formula  case  functional  remark  enthalpy at 298 K relative to the separated reactants [kJ/mol]
product complex of the gas-phase protolysis RhCp(CO)2 + CH3SH → Rh(CH3S)(CO)2 + CpH  singlet  PW6B95-D3(BJ)//ωB97X-D3(BJ)  not checked against measurements  21.7
product complex of the gas-phase ligand exchange YCl3 + Al(N(CH3)2)3 → Y(N(CH3)2)Cl2 + Al(N(CH3)2)2Cl  singlet  PW6B95-D3(BJ)//ωB97X-D3(BJ)  not checked against measurements  -229.4
the product complex of the gas-phase protolysis HfH2F2 + H2 → HfH3F + HF  singlet  r2SCAN-D4//ωB97X-D3(BJ)  not checked against measurements  213.4
entrance-channel complex of the gas-phase WO(CH3)F3 + Al(CH3)3 → WO(CH3)2F2 + Al(CH3)2F exchange reaction  singlet  PBE0-D3(BJ)//ωB97X-D3(BJ)  not checked against measurements  -34.6
reactant complex of the gas-phase protolysis VOCl3 + (CH3)2NNH2 → VO(CH3N(CH3)NH)Cl2 + HCl  singlet  PW6B95-D3(BJ)//ωB97X-D3(BJ)  not checked against measurements  -65.2
CoCl2·CH3CH(CH3)OH reactant complex preceding gas-phase protolysis to Co(CH3CH(CH3)O)Cl + HCl  quartet  r2SCAN-D4//ωB97X-D3(BJ)  not checked against measurements  -96.3
entrance-channel complex of the gas-phase WBr5 + SiH2I2 → WBr4I + SiH2BrI exchange reaction  doublet  PBE0-D3(BJ)//ωB97X-D3(BJ)  not checked against measurements; strong spin-orbit coupling is left out  -14.5
reactant complex of the gas-phase abstraction Ru(PhEt)(chd) + F → Ru(cyclo[C(CH2CH2)CHCHCHCHCH])(chd) + HF  doublet; PhEt: ethylbenzene, chd: 1,3-cyclohexadiene  ωB97M-V//ωB97X-D3(BJ)  not checked against measurements  -242.0